First-principles data

DD-r2SCANH gives Ba1 F4 Sn1 (space group No. 38) a calculated direct gap E_g,dir of 7.241 eV.